[r2SCAN+rVV10] hydrogenated a-SiCN containing 21 atom % H (Si46N32C26H28 supercell), reaction Si-C + H2O → Si-OH + H-C of one molecule with one Si-C bond, at one 1.91 Å bond picked for a low product, with the attacked Si bonded to 2 N and 2 C, and the leaving C to 1 H and 3 Si at angles of 84°, 114° and 122° to the bond (remark: this method missed its lab check on reaction energies; the glass is a bond-switching model; this glass's gap and easiest reactions may be those of defects): reaction energy (from the free gas and the empty glass, negative if favourable) = -1.85 eV
[scalar-relativistic PBE0] free pair of neutral sulfur and niobium atoms, lowest electronic state found, relative to the separate atoms (remark: not checked against measurements): interaction energy (0.2 Å apart) = 11815.1 eV, interaction energy (0.25 Å apart) = 7229.4 eV, interaction energy (0.3 Å apart) = 4734.0 eV, interaction energy (0.35 Å apart) = 3289.1 eV, interaction energy (0.4 Å apart) = 2360.4 eV, interaction energy (0.45 Å apart) = 1684.7 eV